Simulation summary

Pd3Si3Ti2Zr [P3m1] by r2SCAN -> directionally averaged hole effective mass (harmonic mean) 0.751 m_e
AlZn3 [C2/m], under biaxial strain of -2% in the (010) plane by HSE06 -> computed band gap Eg 0.0 eV
K2Li2SSe [Imma] by PBEsol -> electron effective mass m* 0.30 m_e
Co2Mo [Cmcm], under 10 GPa by r2SCAN -> unit-cell edge length a 2.567 Å, cell length b 13.11 Å, unit-cell parameter c 4.057 Å, theoretical density 10.40 g/cm³, mean nearest-neighbor separation 2.495 Å, shortest Mo nearest-neighbour distance 2.491 Å